- Sc4AlInN6 [Cm]: GGA-PBE mean atomic volume 11.3 Å³ per atom